Computed values

Task: estimate the r2SCAN+rVV10 result for the band of the Si-O stretch of OH bonded to Si (2 modes per cell) at the reacting site after the step O-HfBr3* + NH3 → O-HfBr2(NH2)* + HBr (earlier: HfBr4 binds at O-H and loses Br as HBr) on α-cristobalite SiO₂(101) with a single-silanol density of 4.9 nm⁻² (simulation cell of 1.6 nm²) (remark: such values missed their lab check in r2SCAN+rVV10; the product may have lower forms).
Answer: lower end of the band's harmonic frequency range 970 cm-1 and maximum harmonic wavenumber among the band's modes 978 cm-1

Task: estimate the r2SCAN+rVV10 result for the band of the symmetric N-H stretch of weakly hydrogen-bonded NH2 bonded to Hf and Si (2 modes per cell) at the reacting site after the step N-H* + N-Hf(NH2)3* → (N)2Hf(NH2)2* + NH3 (earlier: HfCl4 binds at N-H and loses Cl as HCl, then NH3 replaces the grafted group's Cl with NH2, releasing HCl (three times)) on β-Si3N4(0001) with 6.0 NH2 and 6.0 NH per nm² (1.5 nm² cell) (remark: such values missed their lab check in r2SCAN+rVV10; the product may have lower forms).
Answer: lower end of the band's harmonic frequency range 3415 cm-1 and maximum harmonic wavenumber among the band's modes 3431 cm-1

Task: estimate the r2SCAN+rVV10 result for the band of the rock of CH3 bonded to Si (2 modes per cell) at the reacting site after the step SiH3CH3(g) → SiH3* + CH3* (at the two atoms of one dimer (bare Si and bare Si)) on Si(001)-2×1 with adsorbed H on all spectator sites (simulation cell of 2.4 nm²) (remark: the product may have lower forms).
Answer: lower end of the band's harmonic frequency range 780 cm-1 and maximum harmonic wavenumber among the band's modes 784 cm-1